DFT results

reactant complex of the gas-phase ligand exchange Ir(EtCp)(CO)2 + AlH3 → IrH(CO)2 + AlH2(EtCp), singlet state by ωB97M-V//ωB97X-D3(BJ) (remark: not checked against measurements) -> enthalpy relative to the separated reactants at 298 K -87.1 kJ/mol
pre-reactive complex of the abstraction Ta(CH3O)5 + Cl → Ta(CH3O)4(HCHO) + HCl in the gas phase, calculated as a doublet by PBE0-D3(BJ)//ωB97X-D3(BJ) (remark: not checked against measurements) -> enthalpy relative to the separated reactants at 298 K -97.3 kJ/mol
exit-channel complex of the protolysis Ni(CH2CHCH2)2(g) + HBr(g) → Ni(CH2CHCH2)Br(g) + CH3CHCH2(g), singlet state by r2SCAN-D4//ωB97X-D3(BJ) (remark: not checked against measurements) -> enthalpy relative to the separated reactants at 298 K -127.8 kJ/mol
product complex for the gas-phase ligand-exchange reaction MoO2F2 + TiCl4 → MoO2ClF + TiCl3F, singlet state by PBE0-D3(BJ)//ωB97X-D3(BJ) (remark: not checked against measurements) -> enthalpy relative to the separated reactants at 298 K -30.9 kJ/mol